Calculated properties

We ran LDA on Mn2Ge in P63/mmc and found that its density of states within about 0.2 eV of the Fermi level is 1.057 states/eV per atom, its spin polarisation near the Fermi level is -17.69 % and its largest spin moment on one atom is 1.805 μB. When Cu2 Hf1 Zr3 in No. 123 is calculated with LDA, the density of states within about 0.2 eV of the Fermi level is 0.976 states/eV per atom. When Cu3 Li5 in No. 123 is calculated with r2SCAN+D3(BJ), the density of states within about 0.2 eV of the Fermi level is 0.352 states/eV per atom. We ran PBEsol on Ca4 Fe1 N2 Ni1 Pt2 in No. 139 ((001)-plane biaxial strain: -1.6%) and found that its density of states within about 0.2 eV of the Fermi level is 0.366 states/eV per atom, its spin polarisation near the Fermi level is -7.87 %, its largest spin moment on one atom is 1.295 μB, its energy relative to the unstrained cell is 4.950 meV/atom and its mean in-plane stress, positive in tension is -2.985 GPa. When N2 Ti3 in No. 167 (with the lattice vectors of Zr3N2) is calculated with WC, the density of states within about 0.2 eV of the Fermi level is 0.635 states/eV per atom. When BaMgHg2Al2 in P-3m1 is calculated with HSE06, the density of states within about 0.2 eV of the Fermi level is 0.368 states/eV per atom. When Al1 Ru1 W1 in No. 151 (with the lattice vectors of WCuAl) is calculated with WC, the density of states within about 0.2 eV of the Fermi level is 0.695 states/eV per atom. When Ta5Ru in C2/m is calculated with LDA, the density of states within about 0.2 eV of the Fermi level is 0.698 states/eV per atom. When Mn7 Pd1 in No. 225 ((001)-plane biaxial strain: -1%) is calculated with r2SCAN (remark: doubtful), the density of states within about 0.2 eV of the Fermi level is 0.838 states/eV per atom, the energy relative to the unstrained cell is -0.567 meV/atom and the mean in-plane stress, positive in tension is 0.294 GPa. We ran PBEsol on Nb1 V4 Zr1 in No. 216 and found that its density of states within about 0.2 eV of the Fermi level is 1.720 states/eV per atom. When Ag1 Au1 Mg2 in No. 225 is calculated with vdW-DF2, the density of states within about 0.2 eV of the Fermi level is 0.299 states/eV per atom, the mean Fermi velocity is 12.25 10⁵ m/s, the Drude plasma energy (mean over directions) is 7.912 eV and the resistivity times mean free path, ρλ (mean over directions) is 9.976 10⁻¹⁶ Ω m². When Hg4CdS3Se2 in I4mm is calculated with r2SCAN, the density of states within about 0.2 eV of the Fermi level is 0.368 states/eV per atom. When Cu1 Rh1 Te4 in No. 10 is calculated with HSE06, the density of states within about 0.2 eV of the Fermi level is 0.224 states/eV per atom. When O4 Ru1 V1 in No. 65 is calculated with HSE06 (remark: doubtful: the cells may be in different spin or electronic states, so their differences needn't come from the stated change), the density of states within about 0.2 eV of the Fermi level is 0.314 states/eV per atom. We ran PBEsol+SOC on CuAl2-type iron digermanide ((110)-plane biaxial strain: +2.4%) and found that its density of states within about 0.2 eV of the Fermi level is 0.522 states/eV per atom, its largest spin moment on one atom is 1.468 μB and its largest orbital moment on one atom, in size is 0.026 μB. When unstrained FeGe2 (I4/mcm) is measured, the ordered moment is 1 μB (for Fe, 4.2 K, approximate). We ran vdW-DF-C09 on Ca1 Cu4 In1 in No. 216 and found that its density of states within about 0.2 eV of the Fermi level is 0.469 states/eV per atom. When Ru3 Ti5 in No. 123 is calculated with r2SCAN, the density of states within about 0.2 eV of the Fermi level is 0.678 states/eV per atom. We ran WC on Cu1 V1 in No. 123 (with the lattice vectors of VPt) and found that its density of states within about 0.2 eV of the Fermi level is 1.380 states/eV per atom and its mean Fermi velocity is 3.086 10⁵ m/s. When Ag3CuAl4 in P4/mmm (on the lattice of Ru3CuAl4) is calculated with AM05, the density of states within about 0.2 eV of the Fermi level is 0.308 states/eV per atom. We ran vdW-DF-cx on Tl2 Zn1 in No. 140 (with the lattice vectors of ZnIn2) and found that its density of states within about 0.2 eV of the Fermi level is 0.371 states/eV per atom. When Al6 Y1 Zr2 in No. 191 is calculated with r2SCAN+SOC, the density of states within about 0.2 eV of the Fermi level is 0.319 states/eV per atom. When Cu3 Ir2 Pt1 in No. 187 ((0001)-plane biaxial strain: +0.75%) is calculated with r2SCAN-L, the density of states within about 0.2 eV of the Fermi level is 1.161 states/eV per atom, the energy relative to the unstrained cell is 1.992 meV/atom and the mean in-plane stress, positive in tension is 3.097 GPa. We ran LDA on Au2 Sc1 Si2 in No. 139 and found that its density of states within about 0.2 eV of the Fermi level is 0.279 states/eV per atom. We ran vdW-DF2 on Al1 C1 Y2 Zn1 in No. 123 and found that its density of states within about 0.2 eV of the Fermi level is 0.673 states/eV per atom. We ran r2SCAN on Ti2TaMo3 in Cmmm (-1% uniaxial strain along [100]) and found that its density of states within about 0.2 eV of the Fermi level is 1.466 states/eV per atom, its energy relative to the unstrained cell is 0.408 meV/atom and its uniaxial stress, positive in tension is -0.724 GPa. We ran r2SCAN on Ag2 Cu1 Mo1 in No. 139 (with the lattice vectors of MoRh2Cu) and found that its density of states within about 0.2 eV of the Fermi level is 0.824 states/eV per atom and its mean Fermi velocity is 2.589 10⁵ m/s. When Ag2SiSn in P4/mmm (on the lattice of Ag2GaSn) is calculated with r2SCAN+SOC, the density of states within about 0.2 eV of the Fermi level is 0.337 states/eV per atom. We ran r2SCAN on Ge2 Pd3 Pt3 Si1 in No. 38 and found that its density of states within about 0.2 eV of the Fermi level is 0.246 states/eV per atom. We ran PBEsol+SOC on Cu1 Pt1 Sr2 in No. 160 (with the lattice vectors of Sr2NiCu) and found that its density of states within about 0.2 eV of the Fermi level is 0.738 states/eV per atom. When Ag2 Au2 Sb1 Sn1 in No. 99 is calculated with HISS+SOC, the density of states within about 0.2 eV of the Fermi level is 0.244 states/eV per atom. We ran LDA (VWN) on Cu6 Ge1 Sn1 in No. 187 and found that its density of states within about 0.2 eV of the Fermi level is 0.274 states/eV per atom. When As4 Ca3 Pd1 in No. 71 is calculated with SCAN (remark: doubtful), the density of states within about 0.2 eV of the Fermi level is 0.265 states/eV per atom.